Computed values

crystal & space group & system & method & remark & surface energy [J/m²] & lab value \\
\hline
ZrN & P63/mmc & (10-10) surface, 5.5 Å film & rev-vdW-DF2 & doubtful: it includes the strain energy of another functional's geometry & 2.30 & - \\
cubic ReSTe(001) surface & F$\bar{4}$3m, #216 & thickness t = 10.0 Å & DFT-PBE & doubtful: it includes the strain energy of another functional's geometry & 0.55 & - \\
dhcp silver(0001) surface & - & thickness t = 7.1 Å & SevenNet-0 (machine-learned potential) & - & 0.74 & Ag (Fm-3m): mean surface energy = 1.14 J/m² (crystal-vapour) \\
monoclinic NiPtGe$_{2}$(010) surface & P2$_{1}$/m, #11 & thickness t = 7.2 Å & PET-OMat-S (machine-learned potential) & - & 1.13 & - \\
rhombohedral HfTiCN(11$\bar{2}$0) surface & R3m, #160 & thickness t = 4.7 Å & SevenNet-l3i5 (machine-learned potential) & - & 3.06 & - \\
L10 PdZn & P4/mmm & (101) surface, 4.4 Å film & DFT-PBE & - & 1.13 & - \\
InAlPSb & R3m & (11-20) surface, 4.3 Å film & DFT-PBEsol & - & 0.53 & - \\
LaNiBN & P4/nmm & (100) surface, 5.6 Å film & DFT-PBE & doubtful: it includes the strain energy of another functional's geometry & 1.53 & - \\